Computed values

Crystal, Case, Functional, Remark, Result
Ga–N bond cleavage in Ga(OH)₂(H₂O)-NHGa(OH)₂(H₂O) (GaN cluster model) by HO₂⁻ in aqueous solution with the anion's O–O bond left intact, "3 further explicit waters, etchant at 1 mol/L, a path on which the metal first binds the new group", PBE0-D3(BJ)/SMD//B3LYP-D4, "this method missed its lab check; includes the metal's uptake of water; the metal may hold too few waters; forms with a further bridge, which can be much lower, were left out", "ΔG_RC relative to isolated reactants (T = 25 °C) -56.6 kJ/mol; ΔG_TS1 referenced to the separate reactants (Ga–O bond making and H transfer, T = 25 °C) -13.7 kJ/mol; Gibbs free energy change from the separated reactants to the bond-intact intermediate bearing a new non-water ligand on the metal center at 25 °C -48.0 kJ/mol; ΔG‡(TS2) with respect to the separated reactants for Ga–N bond scission at 25 °C 20.8 kJ/mol; relative Gibbs energy of the post-reaction complex (25 °C, separated reactants as zero) -57.2 kJ/mol"
"Si-F scission by OH⁻ (aq., Si(SiH₃)₃-F cluster for post-halogen-etch Si)", "4 further explicit waters, etchant at 1 mol/L, associative path", ωB97M-V/C-PCM//B3LYP-D4, this method missed its lab check, "ΔG_RC relative to isolated reactants (T = 25 °C) 16.2 kJ/mol; relative Gibbs energy of the intermediate adduct (25 °C, separated reactants taken as zero) -23.2 kJ/mol; ΔG‡(TS2) with respect to the separated reactants for Si–F bond scission at 25 °C -5.7 kJ/mol; relative Gibbs energy of the post-reaction complex (25 °C, separated reactants as zero) -30.3 kJ/mol"
oxidation of the Ge–H bond in the Ge cluster model GeH(GeH₃)₂-H by H₂O₂ in aqueous solution, "4 further explicit waters, etchant at 1 mol/L, one-step oxidation", PBE0-D3(BJ)/SMD//B3LYP-D4, this method missed its lab check, "ΔG_RC relative to isolated reactants (T = 25 °C) 24.4 kJ/mol; free energy of activation relative to isolated reactants at 25 °C for germanium–oxygen and hydrogen–oxygen bond formation with germanium–hydrogen and oxygen–oxygen bond cleavage and transfer of 3 H 124.7 kJ/mol; relative Gibbs energy of the post-reaction complex (25 °C, separated reactants as zero) -336.2 kJ/mol"
Ge–H bond oxidation in GeH₂(GeH₃)-H (germanium cluster model) by aqueous peracetic acid (PAA), "3 further explicit waters, etchant at 1 mol/L, one-step oxidation", PBE0-D3(BJ)/SMD//B3LYP-D4, this method missed its lab check, "ΔG_RC relative to isolated reactants (T = 25 °C) 21.7 kJ/mol; free energy of activation relative to isolated reactants at 25 °C for germanium–oxygen and hydrogen–oxygen bond formation with germanium–hydrogen and oxygen–oxygen bond cleavage and transfer of 2 H 100.4 kJ/mol; relative Gibbs energy of the post-reaction complex (25 °C, separated reactants as zero) -338.6 kJ/mol"
"aqueous cleavage of the Zn-O bond of Zn(OH)(H2O)2-OSn(OH)3 (a cluster model of an oxide of In, Ga, Zn or Sn, such as IGZO or ITO) by F⁻", "3 further explicit waters, etchant at 1 mol/L, a path on which the metal first binds the new group", ωB97M-V/SMD//B3LYP-D4, "this method missed its lab check; includes the metal's uptake of water; the metal may hold too few waters; forms with a further bridge, which can be much lower, were left out", "ΔG_RC relative to isolated reactants (T = 25 °C) -64.4 kJ/mol; ΔG‡(TS1) vs. separated reactants (Zn–F formation, 25 °C) -42.6 kJ/mol; Gibbs free energy change from the separated reactants to the bond-intact intermediate bearing a new non-water ligand on the metal center at 25 °C -97.7 kJ/mol; ΔG‡(TS2) with respect to the separated reactants for Zn–O bond scission at 25 °C -59.2 kJ/mol; relative Gibbs energy of the post-reaction complex (25 °C, separated reactants as zero) -76.2 kJ/mol"
reaction of ZrF₃-NHZr(OH)₃ (a model cluster for the oxidized zirconium nitride surface) with H₂O₂ in water that breaks the Zr–N bond without O–O cleavage, "3 further explicit waters, etchant at 1 mol/L, a path on which the metal first binds the new group", r²SCAN-D4/SMD//B3LYP-D4, "this method missed its lab check; includes the metal's uptake of water; the metal may hold too few waters; forms with a further bridge, which can be much lower, were left out", "ΔG_RC relative to isolated reactants (T = 25 °C) -155.4 kJ/mol; ΔG‡(TS1) vs. separated reactants (Zr–O formation, 25 °C) -126.0 kJ/mol; Gibbs free energy of the first intermediate (bond intact, new non-water ligand on the metal) relative to the separated reactants at 25 °C -146.9 kJ/mol; Gibbs energy of the 2nd intermediate with respect to the infinitely separated reactants at 25 °C (bond retained, new group other than water coordinated to the metal) -172.2 kJ/mol; Gibbs energy of the third transition state relative to the separated reactants (Zr-O forms and Zr-N breaks, 25 °C) -126.4 kJ/mol; relative Gibbs energy of the post-reaction complex (25 °C, separated reactants as zero) -213.5 kJ/mol"
aqueous oxidation of the Si-Si bond of Si(SiH3)(SnH3)(OH)-SiH3 (a cluster model of SiGeSn) by peracetic acid, "3 further explicit waters, etchant at 1 mol/L, multistep oxidation", r²SCAN-D4/SMD//B3LYP-D4, this method missed its lab check, "ΔG_RC relative to isolated reactants (T = 25 °C) 19.2 kJ/mol; Gibbs free energy of the first transition state (Si-O bond formation and 2 H transfers) relative to the separated reactants at 25 °C 56.8 kJ/mol; relative Gibbs energy of the intermediate adduct (25 °C, separated reactants taken as zero) 48.7 kJ/mol; Gibbs free energy change from the free reactants to the second transition state (Si–O bond forms as the Si–Si and O–O bonds break, with 2 hydrogen transfers) at 25 °C 40.5 kJ/mol; relative Gibbs energy of the post-reaction complex (25 °C, separated reactants as zero) -488.5 kJ/mol"
Ge–H bond oxidation in GeH(GeH₃)₂-H (Ge cluster model) by aqueous HO₂⁻, "3 further explicit waters, etchant at 1 mol/L, one-step oxidation", LC-ωPBE-D3(BJ)/SMD//B3LYP-D4, this method missed its lab check, "ΔG_RC relative to isolated reactants (T = 25 °C) 17.8 kJ/mol; ΔG(separated reactants → TS, 25 °C) for concerted formation of Ge–O and H–O and cleavage of Ge–H and O–O 157.7 kJ/mol; relative Gibbs energy of the post-reaction complex (25 °C, separated reactants as zero) -334.3 kJ/mol"
breaking of the Si-N bond of the SiN_x model cluster Si(NH₂)F₂-NH₂ by the HF/H₃O⁺ pair in water, "3 further explicit waters, etchant at 1 mol/L, its parts already together, associative path", r²SCAN-D4/SMD//B3LYP-D4, this method missed its lab check, "ΔG_RC relative to isolated reactants (T = 25 °C) 11.1 kJ/mol; ΔG for forming the first intermediate, an adduct, from the separate reactants at 25 °C -59.2 kJ/mol; free energy of intermediate 2 (an adduct) with respect to the isolated reactants at 25 °C -62.4 kJ/mol; free energy of adduct intermediate IM3 with respect to the isolated reactants at 25 °C -88.3 kJ/mol; ΔG(isolated reactants → TS3) at 25 °C with the Si-O bond forming in TS3 -79.8 kJ/mol; free energy of the adduct INT4 relative to the isolated reactants at 25 °C -140.3 kJ/mol"
"SiH(SiH₃)₂-H + HCl (Si-H cleavage in water, Si cluster model)", "3 further explicit waters, etchant at 1 mol/L, its parts already together, direct path with no adduct", ωB97M-V/SMD//B3LYP-D4, this method missed its lab check, "ΔG_RC relative to isolated reactants (T = 25 °C) 29.6 kJ/mol; relative Gibbs free energy of the TS for Si–Cl formation, Si–H cleavage and 2 H transfers at 25 °C (separated reactants = 0) 106.0 kJ/mol; relative Gibbs energy of the post-reaction complex (25 °C, separated reactants as zero) -18.2 kJ/mol"
aqueous-phase HF₂⁻ attack cleaving the Si–O linkage of a SiF₃-OAs(OH)₂ cluster representing arsenic-doped oxide, "3 further explicit waters, etchant at 1 mol/L, associative path", LC-ωPBE-D3(BJ)/SMD//B3LYP-D4, this method missed its lab check, "ΔG_RC relative to isolated reactants (T = 25 °C) 20.9 kJ/mol; ΔG_TS1 referenced to the separate reactants (Si–O bond making and H transfer, T = 25 °C) 25.5 kJ/mol; ΔG for forming the first intermediate, an adduct, from the separate reactants at 25 °C 7.9 kJ/mol; ΔG‡ of TS2 (Si–F bond making with H transfer, 25 °C) measured from the separated reactants 31.6 kJ/mol; free energy of intermediate 2 (an adduct) with respect to the isolated reactants at 25 °C -15.7 kJ/mol; Gibbs free energy change from the isolated reactants to transition state 3 (silicon–oxygen bond scission) at 25 °C 6.5 kJ/mol"
the aqueous cleavage of the Si-C bond of Si(OH)F2-CH2SiH3 (a cluster model of SiC or SiCO) by HF, "3 further explicit waters, etchant at 1 mol/L, associative path", LC-ωPBE-D3(BJ)/SMD//B3LYP-D4, this method missed its lab check, "ΔG_RC relative to isolated reactants (T = 25 °C) 20.0 kJ/mol; Gibbs free energy of the first transition state (Si-F bond formation and 2 H transfers) relative to the separated reactants at 25 °C 51.4 kJ/mol; relative Gibbs energy of the intermediate adduct (25 °C, separated reactants taken as zero) 24.4 kJ/mol; ΔG_TS2 relative to the free reactants (Si-C breaking with H transfer, T = 25 °C) 147.6 kJ/mol; relative Gibbs energy of the post-reaction complex (25 °C, separated reactants as zero) -50.8 kJ/mol"